Computed values

r²SCAN run on Be3AlAsTe3 (space group Pmn21), (110) surface finished: IP = 5.54 eV